Calculated properties

rVV10 run on rhombohedral ThOI₂ (R3m) finished: lowest optical phonon at the zone centre (negative if imaginary) = 66.52 cm⁻¹
PET-OMAD-S (machine-learned potential) run on tetragonal MoTa (I4/mmm), Nb substitutional on Ta (Nb_Ta) (8-fold site), substitution level 1/16 finished: substitution energy = 0.09 eV
LDA run on tetragonal YLa₂Mg (P4mm), neutral La antisite on the Mg site (La_Mg), 32-atom supercell finished: density of states within about 0.4 eV of the Fermi level = 1.293 states/eV per atom
PBEsol run on Co2AlGe (Fm-3m), neutral Al-on-Ge antisite, 32-atom cell, from the pure elements finished: defect formation energy = -1.04 eV